Computed values

crystal & system & functional & remark & smallest bonded B–Cl distance [Å] & maximum B–Cl bond length [Å] & minimum B–Al bond distance to the substrate [Å] & longest B–Al bond length to the surface [Å] & vertical offset Δz from the highest non-H atom of the pre-adsorption surface [Å] \\
\hline
clean Al(111) & B atom (in BCl2; bonded to 2 Cl, and to 2 Al of the surface) of the adsorbed product of the step BCl3 → BCl2* + Cl*, coverage 0.91 per nm² & r²SCAN+rVV10 & the product may have lower forms & 1.80 & 1.91 & 2.22 & 2.23 & 1.7 \\